Calculated properties

Within PBEsol, the (001) surface of CoGaGe in P4/nmm, tetragonal (film thickness 10.9 Å) is found to have a density of states within about 0.2 eV of the Fermi level of 0.617 states/eV per atom and a largest spin moment on one atom of 0.483 μB.
Within optPBE-vdW, Pd2TeSe6 in P-31m, trigonal is found to have a density of states within about 0.2 eV of the Fermi level of 0.447 states/eV per atom.
The (110) surface of MgPdAuZn in F-43m (8.8 Å film) was studied in LDA, where its density of states within about 0.2 eV of the Fermi level equals 0.370 states/eV per atom.
Within HSE06, the (001) surface of TaNi in P4/nmm (5.8 Å film) is found to have a density of states within about 0.2 eV of the Fermi level of 0.921 states/eV per atom.
Within r²SCAN, the (100) surface of CrP2 in C2/m (7.1 Å film) is found to have a density of states within about 0.2 eV of the Fermi level of 0.479 states/eV per atom.
Within r²SCAN, the (010) surface of TiMo in Pmmn, orthorhombic (film thickness 14.1 Å) is found to have a density of states within about 0.2 eV of the Fermi level of 1.097 states/eV per atom.
Within vdW-DF-cx, the (100) surface of Hf2Ti4In3 in C2/m, monoclinic (film thickness 6.9 Å) is found to have a density of states within about 0.2 eV of the Fermi level of 1.170 states/eV per atom.
Within r²SCAN, Hf3TaFe4 in P4/mmm, tetragonal is found to have a density of states within about 0.2 eV of the Fermi level of 0.447 states/eV per atom, a spin polarisation near the Fermi level of 53.32 % and a largest spin moment on one atom of 1.268 μB.
The (110) surface of Hf3ZrFe4 in P4/mmm, tetragonal (film thickness 11.0 Å) was studied in WC, where its density of states within about 0.2 eV of the Fermi level equals 0.999 states/eV per atom.
Within PBEsol, the (101) surface of FeRh3Al2 in P4/mmm (8.4 Å film) is found to have a density of states within about 0.2 eV of the Fermi level of 0.560 states/eV per atom, a spin polarisation near the Fermi level of -42.13 % and a largest spin moment on one atom of 3.229 μB.
The (001) surface of Sc2N in I41/amd, tetragonal (film thickness 11.8 Å) was studied in PBEsol, where its density of states within about 0.2 eV of the Fermi level equals 0.967 states/eV per atom.
Within r²SCAN, the (110) surface of MgHfZrAg in P4mm, tetragonal (film thickness 11.1 Å) is found to have a density of states within about 0.2 eV of the Fermi level of 0.856 states/eV per atom.
The (11-20) surface of PtCuAl in P-3m1, trigonal (film thickness 4.2 Å) was studied in vdW-DF2 (remark: doubtful), where its density of states within about 0.2 eV of the Fermi level equals 0.438 states/eV per atom.
Within PBEsol, a (110)-oriented slab of MoO2 (thickness ≈ 10 Å, S substituted for the outermost O) is found to have a density of states within about 0.2 eV of the Fermi level of 0.553 states/eV per atom.
Within r²SCAN+rVV10, La5PSe4 in I4/mmm, tetragonal is found to have a density of states within about 0.2 eV of the Fermi level of 0.479 states/eV per atom.
The (110) surface of NbAlC in P4/nmm (8.9 Å film) was studied in r²SCAN+rVV10, where its density of states within about 0.2 eV of the Fermi level equals 0.493 states/eV per atom.